Calculated properties

According to r2SCAN+rVV10, a single HF molecule on suspended graphene with one H-terminated nanopore (ten atoms of two adjacent rings missing, one H on each of 8 rim atoms) (remark: r2SCAN+rVV10 missed its lab check on the few such cases measured; only a gas that has settled in a well meets a barrier) has an energy at the top of the permeation barrier, measured from the gas-phase level of -0.027 eV.
At the harmonic transition-state theory on r2SCAN+rVV10//rev-vdW-DF2 level, the elementary step CH₂CHC* + * → CHCHC* + H* on Rh(111) (remark: the same calculation in rev-vdW-DF2 missed its lab check on barriers; the slab's lower magnetic state isn't used) shows a lg(k_fwd/s⁻¹) at 200 °C of 9.1, a lg(k_fwd/s⁻¹) at 300 °C of 9.8, a lg(k_fwd/s⁻¹) at 400 °C of 10.3 and a 300 °C reverse rate constant per site at unit coverages, log10(k/s⁻¹) of 8.0.
According to r2SCAN + T-matrix and Boltzmann transport, N(Ge) in Ge (charge -1, no free-carrier scattering, 1e20 defects/cm³) (remark: this method missed its lab check on dopants that give free carriers; sensitive to a small gap between the defect's levels) has an average inverse relaxation time for phonon-defect scattering at 0.5 THz (force-constant change ΔK only) of 0.051 ns⁻¹, an average inverse relaxation time for phonon-defect scattering at 1 THz (force-constant change ΔK only) of 0.90 ns⁻¹, an average inverse relaxation time for phonon-defect scattering at 1.5 THz (force-constant change ΔK only) of 5.9 ns⁻¹, an average inverse relaxation time for phonon-defect scattering at 2 THz (force-constant change ΔK only) of 25 ns⁻¹, an average inverse relaxation time for phonon-defect scattering at 3 THz (force-constant change ΔK only) of 24 ns⁻¹ and an average inverse relaxation time for phonon-defect scattering at 4 THz (force-constant change ΔK only) of 52 ns⁻¹.
At the ωB97X-D3(BJ) level, gaseous ScCl2(NHMe)⁺ (doublet, cation of: dichloro(methylamido)scandium) shows a r(Sc-Cl) (center to ligand) of 2.217 Å, an interatomic distance d(Sc-N) of 2.202 Å, a Cl–Sc–Cl valence angle of 124 degrees, a minimum bond angle θ(Cl–Sc–N) of 106 degrees and a maximum Cl-Sc-N angle of 107 degrees.
At the ωB97M-V//ωB97X-D3(BJ) level, the neutral H loss channel in DEA to gaseous InH₂(OH₂) leaving InH(OH₂)⁻ as a loosely bound complex (remark: not checked against measurements) shows a thermochemical threshold at 0 K of 1.14 eV.
At the PBE0-D3(BJ)//ωB97X-D3(BJ) level, the gas-phase dissociative ionization e⁻ + Rh(OMe)3 → Rh(OMe)2 + OCH3⁺ (rearranged) + 2 e⁻ (remark: not checked against measurements) shows a thermochemical threshold at 0 K of 9.46 eV.
At the r2SCAN+rVV10 level, the reaction Si-O + HF → Si-F + H-O of one molecule with one Si-O bond in amorphous Si4O5N2 (at one 1.64 Å bond picked for a low transition state, with the attacked Si bonded to 3 O and 1 N, and the leaving O to 2 Si at an angle of 125° to the bond, before the molecule comes) (remark: a learned potential made the glass) shows a Bader effective charge of the Si being attacked of 3.23 e and a QTAIM charge of the leaving O atom of -1.63 e.
At the a collision-limit estimate on ωB97M-V//PBE0-D3(BJ) level, the gas-phase reaction In(CH2tBu)Cl2 → InCl2 + CH2tBu (remark: not checked against measurements) shows a log10 k∞ (s⁻¹), upper bound, 200 °C of -8.9, a log10 k∞ (s⁻¹), upper bound, 300 °C of -3.8 and a log10 k∞ (s⁻¹), upper bound, 400 °C of -0.2.
According to a collision-limit estimate on CCSD(T)//PBE0-D3(BJ), the gas-phase reaction AsHMe2 → AsMe2 + H (remark: not checked against measurements) has a log10 k∞ (s⁻¹), upper bound, 200 °C of -16.9, a log10 k∞ (s⁻¹), upper bound, 300 °C of -11.1 and a log10 k∞ (s⁻¹), upper bound, 400 °C of -6.9.
According to r2SCAN, polar orthorhombic (Pca21) HfO2 with Gd on 12.5% of the cation sites and compensating vacancies on 3.12% of the O sites ((111) film at -2% biaxial strain, one quasi-random Hf28Gd4O62 cell, single domain, axis 1 the long one and 3 along the polarization as counted from fluorite) (remark: not checked against measurements) has an e33 of -0.99 C/m2, an e31 of -0.64 C/m2, an e32 of -1.01 C/m2, an e15 of 0.11 C/m2 and an e24 of 0.65 C/m2.
According to ωB97M-V//ωB97X-D3(BJ), gaseous Ti(OMe)3(OH2) (name: aquatrimethoxotitanium) (remark: not checked against measurements; a ground state's spin is unsure) has an adiabatic EA with the anion optimized to a complex of weakly interacting fragments of 0.12 eV.
According to r2SCAN-D4/SMD//B3LYP-D4 with no outer waters and a literature proton hydration energy, the aqueous equilibrium C6H22N4⁴⁺ ⇌ C6H21N4³⁺ + H⁺ (ligand, in any protonation state: triethylenetetramine) (remark: the same calculation in ωB97M-V/SMD missed its lab check; the method's mean absolute error on like measurements is 3.4 log units) has an ionisation constant pKa at 25 °C of 0.9.